DFT results

Task: estimate the r2SCAN+rVV10 result for PdCr3Te8 [R-3m].
Answer: states at the Fermi level per eV per atom of its element (Pd 4d) 0.17, states at the Fermi level per eV per atom of its element (Cr 3d) 0.25, states at the Fermi level per eV per atom of its element (Te 5s) 0.008 and states at the Fermi level per eV per atom of its element (Te 5p) 0.44

Q: What does r2SCAN+rVV10 give for HgNF [P21/c, No. 14]?
A: The calculated least direct gap with spin-orbit coupling is 2.92 eV.

Task: estimate the r2SCAN+rVV10 result for In2IrLaTe [P4/mmm, No. 123].
Answer: bulk modulus 75 GPa

Q: What does r2SCAN+rVV10 shifted to the HSE06 gap give for lizardite (Mg3Si2O9H4) [P31m, No. 157]?
A: The onset of direct absorption at 1 per μm is 6.32 eV, the calculated onset above band gap is 0.04 eV, the onset of direct absorption at 10 per μm is 8.76 eV, the direct absorption at 589 nm is 0.00 per μm and the efficiency of an ideal solar cell 0.5 μm thick by direct absorption is 0.0 %.

Task: estimate the r²SCAN result for LaMoMnSi2 [I-4m2].
Answer: interband ε2 (3 eV) 13 and interband ε2 (5 eV) 9.3

Q: What does r²SCAN give for RuCa2Ge2 [C2/m, No. 12]?
A: The states at the Fermi level per eV per atom of its element (Ca 3d) is 0.34, the states at the Fermi level per eV per atom of its element (Ru 4d) is 0.96, the states at the Fermi level per eV per atom of its element (Ge 4s) is 0.025 and the states at the Fermi level per eV per atom of its element (Ge 4p) is 0.39.

Q: What does r²SCAN give for copper iron diselenide [P-42m, No. 111]?
A: The bulk modulus is 40 GPa.

Task: estimate the r2SCAN+rVV10 result for C15H21BrO2 [P21, No. 4].
Answer: energy above hull 132 meV/atom, cohesive energy 4.60 eV/atom and density 1.60 g/cm³